When the Al-F pair (Al_Zr–F_O) in baddeleyite (zirconia) (charge +1, spin 1/2, on the O site with 3 Zr at a mean 2.09 Å, about C1 symmetry, nucleus: F with 2 Zr at 2.22 to 2.23 Å and 1 Al at 2.38 Å, part of the defect, 2.64 Å from the atom with the most spin) is calculated with PBEsol on HSE06 geometries (remark: a lower, rearranged state exists; in a test radical the isotropic part was over 25% off the all-electron value), the ¹⁹F isotropic hyperfine interaction A_iso is -0.84 MHz and the axial component b of the fluorine-19 hyperfine interaction (A∥ = a_iso + 2b) is 8.46 MHz.